Pt2TaSeS4Te [Cm] by r2SCAN+D3(BJ) -> E_form -0.59 eV per atom
Ga3NiLa [I4mm] by SOGGA -> E_form -0.66 eV per atom
SrPb4Se5 [Immm] by DFT-PBEsol -> E_form -0.84 eV per atom
Ag5In [R32] by DFT-HSE06 -> E_form -0.06 eV per atom
SrMgC2O6 [R-3] by vdW-DF (remark: doubtful: it includes the strain energy of another functional's geometry) -> E_form -2.30 eV per atom
InNi2CuSb [P3m1] by DFT (LDA) -> E_form -0.16 eV per atom
InRu2Ta [Fm-3m] by DFT-r2SCAN -> E_form -0.43 eV per atom
MgCdSn2O6 [Pm] by DFT-HSE06 -> E_form -1.75 eV per atom
BeCd2MgSSe3 [Pm] by r2SCAN+SOC -> E_form -0.91 eV per atom
Pd2Ta3HfSb6 [Fmm2] by DFT-r2SCAN -> E_form -0.23 eV per atom
P2Te5 [Fdd2] by optPBE-vdW (remark: doubtful: it relaxed to a cell whose proportions differ from the given one's by over 8%) -> E_form 0.19 eV per atom
HfZr4Ag [P4/mmm] by DFT-PBEsol -> E_form -0.04 eV per atom
Au2AgZn [P4/mmm] by r2SCAN+rVV10 -> E_form -0.16 eV per atom
ordered SrTe0.4S0.4Se0.2 [C2/m] by DFT-r2SCAN -> E_form -2.25 eV per atom
V2MgTe4 [C2/m] by DFT-r2SCAN -> E_form -0.69 eV per atom
HgPb6STe6 [R3m] by r2SCAN-L (remark: doubtful: it includes the strain energy of another functional's geometry) -> E_form -0.44 eV per atom